Simulation summary

anti-La2O3-type Mg3Sb2
functional: GLLB-SC
computed minimum direct energy gap: 1.937 eV

indium phosphide, -1% biaxial strain in the (111) plane
functional: PW91
computed minimum direct energy gap: 0.465 eV
observed: unstrained InP (zincblende, F-43m): band gap 1.34 eV (300 K, direct)

gold, +2% biaxial strain in the (001) plane, other dimensions held
functional: DFT-LDA
(ρλ)_ab: 8.566 10⁻¹⁶ Ω m²
(ρλ)_c: 8.649 10⁻¹⁶ Ω m²

AlBP2 (R3m), -0.5% biaxial strain in the (11-20) plane
functional: RPBE
computed E_gap: 0.47 eV